First-principles data

Task: estimate the PET-MAD-S 1.6 (machine-learned potential) result for the (11-20) facet of In2PBi in R3m (8.8 Å film).
Answer: surface energy σ 0.36 J m-2